Simulation summary

Crystal & Space group & System & Functional & Remark & Result \\
\hline
YTaN2O & Pmc21 & - & r2SCAN & - & hole effective mass (harmonic mean over directions) 0.717 m_e \\
ZnB2SiO6 & No. 148 & - & TASK & doubtful & hole effective mass (harmonic mean over directions) 2.789 m_e \\
In2CaTe4 & No. 87 & - & r2SCAN & - & hole effective mass (harmonic mean over directions) 0.345 m_e \\
CsIBr6 & No. 166 & - & EV93 & - & hole effective mass (harmonic mean over directions) 1.713 m_e \\
ordered Mg0.4Cd0.4Zn0.2Se & No. 119 & - & r2SCAN & - & hole effective mass (harmonic mean over directions) 0.420 m_e \\
ScInS2 & P63/mmc & - & r2SCAN & - & hole effective mass (harmonic mean over directions) 0.298 m_e; energy per atom referenced to the R3m structure -14.41 meV/atom \\
In2Mg3O6 & No. 160 & - & r2SCAN & doubtful & hole effective mass (harmonic mean over directions) 2.453 m_e \\
Sn2InLiO6 & No. 146 & - & PBEsol & doubtful & hole effective mass (harmonic mean over directions) 1.834 m_e \\
Mg2CaP2 & No. 164 & - & r2SCAN & - & hole effective mass (harmonic mean over directions) 0.376 m_e; maximum zone-centre vibrational frequency of the computational cell 329.7 cm-1 \\
Cs2GeF6 & No. 225 & - & GLLB-SC & doubtful & hole effective mass (harmonic mean over directions) 3.887 m_e \\
ordered Ge0.5Si2Sn0.5C2 & No. 82 & - & HSE06 & doubtful & hole effective mass (harmonic mean over directions) 0.679 m_e \\
SbTaO4 & I41/a & - & LDA & - & hole effective mass (harmonic mean over directions) 1.046 m_e \\
Al6Sn5 & R-3c & - & r2SCAN & - & hole effective mass (harmonic mean over directions) 0.098 m_e \\
In2GaAl3P6 & C222 & - & BEEF-vdW & - & hole effective mass (harmonic mean over directions) 0.288 m_e \\
Na5F4Br & I4/m & - & r2SCAN+D3(BJ) & doubtful & hole effective mass (harmonic mean over directions) 5.175 m_e \\
KRbSe & No. 216 & - & TASK & doubtful & hole effective mass (harmonic mean over directions) 3.746 m_e \\
LuAs2O4Cl & P4/mmm & - & PBEsol & - & hole effective mass (harmonic mean over directions) 1.002 m_e \\
Te4AsP3I4 & No. 156 & - & SCAN+rVV10 & - & hole effective mass (harmonic mean over directions) 0.445 m_e; mixing energy relative to TeAsI and TePI in the P3m1 structure -3.588 meV/atom \\
GaInBAs3 & No. 44 & - & LMBJ & - & hole effective mass (harmonic mean over directions) 0.175 m_e \\
PbZrSr2O6 & No. 14 & - & LDA & doubtful & hole effective mass (harmonic mean over directions) 1.917 m_e \\
Ca2C4N4Se3S & P1 & - & PBEsol & doubtful & hole effective mass (harmonic mean over directions) 1.345 m_e \\
AlCaSbO & No. 186 & - & SOGGA11 & - & hole effective mass (harmonic mean over directions) 0.280 m_e \\
SrPbSb2O4Cl2 & Amm2 & - & r2SCAN+rVV10 & - & hole effective mass (harmonic mean over directions) 2.924 m_e \\
Cd2MgAsClI2 & No. 6 & - & BEEF-vdW & doubtful & hole effective mass (harmonic mean over directions) 0.372 m_e \\
NbCsO3 & No. 99 & - & TASK & doubtful & hole effective mass (harmonic mean over directions) 1.573 m_e \\
MgSiO3 & Pmma & - & r2SCAN+rVV10 & - & hole effective mass (harmonic mean over directions) 1.969 m_e \\
Bi3SbIn4O12 & No. 6 & - & r2SCAN & doubtful & hole effective mass (harmonic mean over directions) 3.004 m_e \\
Sr6SSe3Te2 & No. 12 & - & vdW-DF-C09 & - & hole effective mass (harmonic mean over directions) 0.412 m_e \\
ZrAgPO5 & No. 15 & - & LDA & doubtful & hole effective mass (harmonic mean over directions) 3.937 m_e \\
ZnMgGeO4 & No. 74 & - & r2SCAN+D3(BJ)-ATM & doubtful & hole effective mass (harmonic mean over directions) 1.392 m_e \\
β-SrCN2 & R-3m & at 8 GPa & PBEsol & - & hole effective mass (harmonic mean over directions) 0.769 m_e \\
AgCuZnSiTe3Se & P1 & - & LDA & - & hole effective mass (harmonic mean over directions) 0.166 m_e; mixing energy relative to AgCuZnSiSe4 and AgCuZnSiTe4 in the I-4 structure 10.12 meV/atom \\